DFT results

CaLaCrMoO6 [Pc] by r2SCAN meta-GGA → B_0 186 GPa
Fe3Co7 [P4/mmm] by r2SCAN+rVV10 → B_0 211 GPa
barium copper arsenide Ba3Cu4As4 [C2/m] by r2SCAN meta-GGA → B_0 49 GPa
rubidium cerium copper selenide RbCeCuSe3 [Cmcm] by r2SCAN+rVV10 → B_0 32 GPa
cerium scandium sulfide CeSc2S4 [Cmcm] by r2SCAN meta-GGA → B_0 82 GPa
Cd2AsBr [I-42d] by r2SCAN+rVV10 → B_0 37 GPa
Cd2MoO4(SeO3) [P2_1] by r2SCAN meta-GGA → B_0 43 GPa
gallium titanium nitride GaTi3N4 [Pm-3m] by r2SCAN meta-GGA → B_0 268 GPa